First-principles data

We ran DFT-PBEsol on AlAsIn$_{2}$P$_{2}$ (space group P3m1, No. 156) and found that its electron effective mass m* is 0.07 m_e.